DFT results

* beta-Ga2O3 [C2/m], Si on Ga's site next to interstitial O, charge 0, spin 1/2, on the Ga site with 4 O at a mean 1.84 Å, about C1 symmetry, nucleus: Ga with 6 O at 1.92 to 2.09 Å, 3.38 Å from the atom with the most spin: PBEsol on HSE06 geometries (remark: this charge is never the stable one) quadrupole coupling eQVzz/h of ⁶⁹Ga -12.4 MHz, net spin on the atom (in its Voronoi cell) 0.000 electrons
* a parallel bilayer of HfSe2 sliding from AbC AbC to AbC BcA stacking, sites lettered from the bottom, anions in capitals: DFT (LDA) (remark: not checked against measurements) lattice constant (fixed at the lone layer's) 3.674 Å
* gaseous ZrCp(OH)2, name: (cyclopentadienyl)dihydroxozirconium: binary-encounter-Bethe (BEB) theory on Hartree-Fock orbitals with an ωB97M-V threshold (remark: not checked against measurements; Hartree-Fock's electronic state may differ from DFT's) electron-impact ionization rate coefficient (Maxwellian electrons, kT = 2 eV) 1.5e-15 m³/s, electron-impact ionization rate coefficient (Maxwellian electrons, kT = 3 eV) 7e-15 m³/s, electron-impact ionization rate coefficient (Maxwellian electrons, kT = 5 eV) 3.2e-14 m³/s, electron-impact ionization rate coefficient (Maxwellian electrons, kT = 10 eV) 1.4e-13 m³/s
* amorphous multicomponent oxide with In, Ga and Zn cations in a mole ratio of 1:3:6, In atom (bonded to 5 O; 3.63 Å from the defect) at interstitial H (charge +1; as a hydroxyl; nearest metals Ga at 2.4 Å, Zn at 2.6 Å, Zn at 2.7 Å, Zn at 2.8 Å and Ga at 3.2 Å): DFT-r2SCAN (remark: such values missed their lab check, which had only other elements; a learned potential made the glass) quadrupole coupling C_Q of ¹¹⁵In 227 MHz, field-gradient asymmetry η 0.30
* P substituting for Co at the Σ5 (310)[001] symmetric tilt grain boundary in fluorite CoSi2, 1.12 solute atoms per nm²: DFT-r2SCAN (remark: a lower structure may exist) shortest P-Co distance 2.25 Å, shortest P-Si distance 2.38 Å, Bader charge of the P solute -0.74 e, expansion normal to the boundary, relative to the clean one 0.02 Å
* LiPt [P-6m2], r2SCAN structure: r2SCAN + SOC + Boltzmann transport with a constant mean free path (remark: the same calculation in r2SCAN missed its lab check; the mean Hall coefficient's sign depends on the scattering that is assumed; so anisotropic that a polycrystal's value can lie far from the mean) ordinary weak-field Hall coefficient at 295 K (negative if electron-like) (field along a) -1.80 ×10⁻¹⁰ m³/C, ordinary weak-field Hall coefficient at 295 K (negative if electron-like) (field along c) 1.24 ×10⁻¹⁰ m³/C, ordinary weak-field Hall coefficient at 295 K (negative if electron-like) (averaged over directions) -0.786 ×10⁻¹⁰ m³/C
* BO* → B* + O* on the Si-terminated PtSi(011) surface (b < a < c setting): optB88-vdW//rev-vdW-DF2 (remark: not checked against measurements; the surface itself rearranges) reaction energy (each species adsorbed separately) 1.65 eV
* rutile O2Ti [P42/mnm], substitutional K impurity at the Ti site, with the pure elements as reservoirs: DFT-HSE06 (remark: a hybrid suits this metal reservoir poorly; not checked against measurements) formation energy with Fermi level in mid gap 9.45 eV, most stable charge with Fermi level in mid gap -3 e, formation energy with Fermi level at valence band top (charge +1) 10.81 eV, formation energy with Fermi level at valence band top (charge -1) 12.12 eV, formation energy with Fermi level at valence band top (charge -3) 14.57 eV
* H(ads) on Rh(211) precovered with C5H5 at 2.2 groups/nm², 1.78 nm² cell: optB88-vdW//rev-vdW-DF2 (remark: the same calculation in rev-vdW-DF2 missed its lab check on clean surfaces) formation energy (against H2(g)) -0.44 eV
* (2×2)-O/Ru(0001) (0.25 ML, hcp hollow), surface Ru atom (bonded to 9 Ru, and to S of the adsorbate; 1.2 Å below the adsorbate-free surface's top heavy atom; one of 2 alike) beside the adsorbed product of the step H2S → SH* + H* (H2S dissociates at a bond to H), coverage 0.99 per nm²: PBEsol ΔSCF on r2SCAN+rVV10 geometries (remark: the product may have lower forms) core-level Ru 3d5/2 binding energy (from the Fermi level, calibrated to one measured line) 279.71 eV, core-level Ru 3d5/2 binding-energy shift (relative to the substrate's own line) -0.28 eV
* surface dissociation step CH2NH2* + * → CHNH2* + H* on Al/Sc-terminated Al3Sc(111): rev-vdW-DF2 (remark: not checked against measurements) reaction energy (each species adsorbed separately) -0.21 eV
* a single Mo adatom at a close-packed step, with Ag in every second site of its edge, of Mo(110): transition-state theory on r2SCAN+rVV10 (remark: this method missed its lab check on barriers; the adatom is metastable, as it's lower once it enters or rearranges the surface; the slab's magnetism may be an artefact; the added element's arrangement is assumed) rate per path of descending the step by a hop (25 °C) 5.3e-21 s⁻¹, rate per path of descending the step by a hop (100 °C) 2.4e-14 s⁻¹, rate per path of descending the step by a hop (250 °C) 9.7e-07 s⁻¹, rate per path of descending the step by a hop (400 °C) 0.016 s⁻¹
* amorphous MoO3 with 4.1 OH/nm² (model of the native oxide on Mo), reaction O-H* + HfCpCl3 → O-Hf(C5H5)Cl2* + HCl (HfCpCl3 = trichloro(cyclopentadienyl)hafnium), 1.46 nm² cell: rev-vdW-DF2//r2SCAN+rVV10 (remark: r2SCAN+rVV10 missed its lab check on barriers; one patch of a glass that a learned potential made) activation barrier (from the adsorbed state) 0.55 eV, transition-state energy (relative to the separated reactants) -0.40 eV
* Pca21-phase ZrO2 with calcium on 3.12% of its cation sites, 1.56% of its O sites vacant to compensate and a further 1.56% vacant without compensation, stress-free, one quasi-random Zr31CaO62 cell, lowest unconstrained path found for polarization reversal in 32 formula units: HSE06 on r2SCAN+rVV10 geometries (remark: not checked against measurements; a path that begins at a vacancy wasn't tried) switching barrier 30.1 meV per formula unit
* Si(100)-(2×1), with one OH and one H on each dimer, and every OH on the same side of the row, reaction O-[C3H9Si]* + MoO2Cl2 → O-MoOCl2(O[C3H9Si])* at a full inhibitor layer of (dimethylamino)trimethylsilane (bound by SiMe3(NMe2) + H* → SiC3H9* + C2H7N; 3.4 per nm²), less one molecule per cell,, 1.18 nm² cell, gas at 10 Pa: transition-state theory on optB88-vdW//r2SCAN+rVV10 (remark: not checked against measurements; with estimated vibrations) log10 of the rate constant of the reaction from the adsorbed state in s⁻¹ (400 °C) 1.5
* hydroxylated α-Al2O3(0001), with 15.3 bridging OH per nm², reaction O-Hf(NEtMe)3* + H2O → O-Hf(NEtMe)2(OH)* + HNEtMe (co-reactant's ligand exchange; following O-H* + Hf(NEtMe)4 → O-Hf(NEtMe)3* + HNEtMe; the grafted Hf is bonded to one O and two OH of the surface), 1.37 nm² cell: transition-state theory on ωB97M-V//r2SCAN+rVV10 (remark: r2SCAN+rVV10 missed its lab check on barriers) log10 of the rate of crossing the barrier in s⁻¹ (from the gas at 1 Torr, per free site, 100 °C) -1.9, log10 of the rate of crossing the barrier in s⁻¹ (from the gas at 1 Torr, per free site, 200 °C) -1.0, log10 of the rate of crossing the barrier in s⁻¹ (from the gas at 1 Torr, per free site, 300 °C) -0.3, log10 of the rate of crossing the barrier in s⁻¹ (from the gas at 1 Torr, per free site, 400 °C) 0.2, log10 of the rate constant of crossing the barrier in s⁻¹ (from the adsorbed state, 100 °C) 1.0, log10 of the rate constant of crossing the barrier in s⁻¹ (from the adsorbed state, 200 °C) 3.5
* gas-phase dissociative ionization e⁻ + Te(SMe)2 → Te(SMe) + SMe⁺ + 2 e⁻: ωB97M-V//ωB97X-D3(BJ) (remark: not checked against measurements) thermochemical threshold energy at 0 K 11.29 eV
* (001) facet of monoclinic-phase HfO2, fluorinated to 7.6 bridging F per nm², Cl atom (bonded to Hf of the surface) of reacted SiMe3Cl (split into C3H9Si (on O) and Cl (on Hf)), coverage 0.95 per nm²: r2SCAN ΔSCF on r2SCAN+rVV10 geometries (remark: its lab check passed, but had no case like this; one of several forms of this termination; the surface is metastable, as it has a lower form; other products may be lower) core-level Cl 2p3/2 binding energy (from the vacuum level of the adsorbate-free surface, calibrated to one measured line) 203.62 eV
* clean Al(110) surface after uptake of 8.9 H atoms/nm², reaction H(g) → H(surface), 0.90 nm² cell: rev-vdW-DF2//r2SCAN+rVV10 (remark: r2SCAN+rVV10 missed its lab check; a rebuilt layer, which a real surface needn't reach) mean reaction energy (from zero up to this coverage) -2.42 eV
* zircon-type HfO4Si, substitutional Sn impurity at the Hf site, in its lowest form at each charge: DD-r2SCAN (remark: not checked against measurements) transition level above valence band (+1/0) 0.72 eV, pressure coefficient of the transition level's height above the valence band (+1/0) -9 meV/GPa, pressure coefficient of the transition level's depth below the conduction band (+1/0) 33 meV/GPa
* the reaction CH3CHCH* → CH3CCH* + H* on Al/Ir-terminated IrAl(110): RPBE//rev-vdW-DF2 activation barrier from the adsorbed reactant 0.55 eV
* gaseous AlMe2(OEt), name: ethoxodimethylaluminium: r2SCAN-D4//ωB97X-D3(BJ) (remark: not checked against measurements) vertical ionization energy 9.06 eV, adiabatic ionization energy 8.68 eV
* ionizing collision of an electron with a free HfCl2Br molecule producing HfClBr + Cl⁺ + 2e: r2SCAN-D4//ωB97X-D3(BJ) (remark: not checked against measurements) thermochemical threshold energy at 0 K 18.44 eV
* amorphous In-Ga-Zn oxide (In:Ga:Zn = 1:3:2), H atom (of a hydroxyl; nearest O at 1.046 and 1.43 Å; its O has Ga at 1.86 Å (which has 4 O), Ga at 1.87 Å (4 O)) at interstitial H (charge -1; as a hydroxyl; nearest metals Ga at 2.4 Å, Ga at 2.4 Å, In at 2.6 Å, In at 2.6 Å and Ga at 3.0 Å): LAK on r2SCAN geometries (remark: such values missed their lab check, which had only other elements; a learned potential made the glass; it may ionize in a larger cell; metals trap two of the electrons, and in HSE06 such forms are almost never as stable as charge +1) quadrupole coupling C_Q of ²H 0.099 MHz, field-gradient asymmetry η 0.13
* gaseous Ba(EtCp)2: PBE0-D3(BJ) dipole moment 4.07 D, HOMO energy -5.57 eV, calculated HOMO-LUMO gap 4.69 eV, zero-point energy 729.4 kJ/mol, standard entropy at 298 K 536 J/(mol K), harmonic wavenumber of the strongest infrared band 761 cm-1
* InGaZnO4 quenched into the amorphous state at 270 K ps⁻¹, O atom (bonded to 1 Ga and 2 Zn; 3.31 Å from the defect) at an O vacancy (charge +2; the missing O was bonded to 1 Ga and 2 Zn; nearest metals Ga at 2.0 Å, Ga at 3.0 Å, Zn at 3.0 Å, Zn at 3.0 Å and Ga at 3.1 Å): DFT-r2SCAN (remark: not checked against measurements; a learned potential made the glass; includes a lasting rearrangement of the glass; without the cell's charged background, about 0.2 eV higher per unit of positive charge; with the core hole its sign may differ) initial-state O 1s binding-energy shift (relative to its element's mean in the defect-free film) 0.01 eV, initial-state O 1s binding-energy shift (relative to the same atom without the defect) 0.25 eV
* Si-rich antiphase boundary on (0 0 1) with displacement vector 1/3[0 0 -1] in C11b MoSi2: LAK + Landauer transport (remark: the same calculation in r2SCAN missed its lab check on pure metals' clean boundaries; sensitive to the cell, as the crystal has few channels) specific resistance 2.89 fΩ m², mean electron reflection probability 23.0 %, Landauer conductance per area 0.07949 ×10¹⁵ S/m²
* surface dissociation step CH3CCHCCH2* + * → CH2CCHCCH2* + H* on Ni/Si-terminated NiSi(111): rev-vdW-DF2 (remark: this method missed its lab check) activation barrier from the adsorbed reactant 1.06 eV
* Al3Zr [I4/mmm], aluminum-on-zirconium-site plus zirconium monovacancy pair, D023 structure: DFT-PBEsol (remark: not checked against measurements) binding energy (positive if they attract) (Zr vacancy and Al on Zr's site) 0.08 eV
* Mo4P3 [Pnma]: optB88-vdW//rev-vdW-DF2 (remark: not checked against measurements) energy of formation (from solid Mo and black phosphorus) -0.52 eV/atom
* gas-phase dissociative ionization e⁻ + MgMe → Mg⁺ + CH3 + 2 e⁻: B2GP-PLYP-D3(BJ)//ωB97X-D3(BJ) (remark: not checked against measurements) thermochemical threshold energy at 0 K 8.57 eV
* the gas-phase dissociative ionization e⁻ + TaCl4I → TaCl4⁺ + I + 2 e⁻: PBE0-D3(BJ)//ωB97X-D3(BJ) (remark: not checked against measurements) thermochemical threshold energy at 0 K 9.34 eV